DFT results

With DD-PBE0 on HSE06 geometries, we obtain for a vacancy on the nitrogen sublattice neighboring boron replacing silicon (VN–BSi) in disilicon dinitride oxide [Cmc2$_1$] (charge -1, spin 1/2, about C1 symmetry, nucleus: O with 2 Si at 1.61 to 1.65 Å, 4.71 Å from the atom with the most spin) (remark: this charge is never the stable one) a ¹⁷O A$_{iso}$ of -38.3 MHz, an A$_{dip}$(¹⁷O) (A∥ = A$_{iso}$ + 2A_dip) of -5.21 MHz, an e²qQ/h for ¹⁷O of -4.96 MHz and a net spin within the atom's Voronoi cell of 0.036 electrons.

Calculations on a Si dangling bond back-bonded to three C atoms near the Al$_2$O$_3$/4H-SiC(0001) interface (0.8 Å into the 4H-SiC from interface 1, the Si face, (0001), of 4H-SiC against Al2O3, total charge 0, reaction: Si• + H2 → Si-H + H) with r²SCAN+rVV10 (remark: one path at one site in one model; the same calculation in HSE06 missed its lab check) yield an energy of the initial state with respect to the neutral dangling bond plus free H$_2$ of 0.06 eV, an apparent activation energy relative to the separated neutral dangling bond and gas-phase H$_2$ of 0.57 eV, a relative energy of the final state (zero: separated neutral dangling bond and H$_2$ gas molecule) of 0.49 eV and a reaction energy for infinitely separated reactants and products of 0.71 eV.

Calculations on polar orthorhombic (Pca21) ZrO2 with S on 6.25% of the anion sites (stress-free, Zr32O60S4 cell, single domain, axis 1 the long one and 3 along the polarization as counted from fluorite) with DFT-HSE06 (remark: not checked against measurements) yield a piezoelectric stress constant e33 of -1.60 C m⁻², a piezoelectric stress constant e31 of -1.61 C m⁻², a piezoelectric stress constant e32 of -2.21 C m⁻², a piezoelectric stress constant e15 of -0.40 C m⁻² and a piezoelectric stress constant e24 of 0.45 C m⁻².

Calculations on the aqueous cleavage of the Ge-O bond of GeH2(GeH3)-OH (a cluster model of germanium) by HF with H3O⁺ (3 further explicit waters, etchant at 1 mol/L, its parts already together, associative path) with r²SCAN-D4/SMD//B3LYP-D4 (remark: this method missed its lab check; rough, as its top isn't a saddle) yield an overall free-energy barrier ΔG‡ (25 °C, largest climb from the reactants or any earlier minimum) of 18.9 kJ mol⁻¹ and a per-bond log10 TST rate (rate in s⁻¹) for 1 M preassociated etchant at T = 25 °C of 9.5.

With transition-state theory on r²SCAN+rVV10, we obtain for MoO2Cl2 adsorbed on a full inhibitor layer of aniline (bound by aniline + OH* → C6H6N* + H2O; 4.5 per nm²), less one molecule per cell, on amorphous Al2O3 with 7.2 OH per nm² (1.11 nm² cell) (remark: not checked against measurements; one patch of a glass that a learned potential made; the slab has a lower form; with estimated vibrations) a log10 of the rate coefficient for molecular desorption in s⁻¹ at 250 °C of 12.2.

With binary-encounter-Bethe (BEB) theory on Hartree-Fock orbitals with an ωB97M-V threshold, we obtain for gaseous ZnMe(hmds) (name: (bis(trimethylsilyl)amido)(methyl)zinc) (remark: not checked against measurements) a k$_{ion}$ (Maxwellian electrons, k$_{BT}$ = 2 eV) of 6.6e-16 m³/s, a k$_{ion}$ (Maxwellian electrons, k$_{BT}$ = 3 eV) of 5.4e-15 m³/s, a k$_{ion}$ (Maxwellian electrons, k$_{BT}$ = 5 eV) of 3.7e-14 m³/s and a k$_{ion}$ (Maxwellian electrons, k$_{BT}$ = 10 eV) of 2.1e-13 m³/s.

Calculations on the gas-phase reaction As(NMe2)3 → AsH(NMe2)2 + MeN=CH2 with ωB97M-V//PBE0-D3(BJ) (remark: not checked against measurements) yield a ΔH‡ (298 K), one step of 323.9 kJ mol⁻¹, a one-step free-energy barrier, ΔG‡, at T = 298 K and p = 1 bar of 324 kJ mol⁻¹, a one-step free-energy barrier, ΔG‡, at T = 500 K and p = 1 bar of 323 kJ mol⁻¹ and a one-step free-energy barrier, ΔG‡, at T = 700 K and p = 1 bar of 322 kJ mol⁻¹.

With DD-RSH-CAM, we obtain for In on Ge's site in diamond-cubic Ge [Fd-3m] (remark: an unsure finite-size correction; spin-orbit coupling matters here, and is left out; may be too deep; this method missed its lab check) a (0/-1) charge transition level above the VBM of 0.12 eV and a (0/-1) charge transition level below the CBM of 0.59 eV. Experimentally, Ge (Fd-3m) has a defect level above the valence band of 0.011 eV (for In, acceptor, substitutional). Experimentally, Ge (diamond, Fd-3m) has a defect level above the valence band of 0.0112 eV (for In, acceptor, substitutional).